Simulation summary

[PBEsol on HSE06 geometries] w-aluminum nitride, As_{N}, charge +3, spin 1/2, about C1 symmetry, nucleus: Al with 4 N at 1.86 to 1.91 Å, 4.96 Å from the atom with the most spin: e²qQ/h of ²⁷Al = -4.00 MHz, N↑ − N↓ in the atom's Voronoi cell = 0.008 electrons
[r2SCAN on HSE06 geometries] sapphire (alumina), C_{Al}, charge +2, spin 1/2, about C1 symmetry, nucleus: Al with 6 O at 1.86 to 2.02 Å, 2.02 Å from the atom with the most spin: e²qQ/h of ²⁷Al = 3.55 MHz, N↑ − N↓ in the atom's Voronoi cell = -0.006 electrons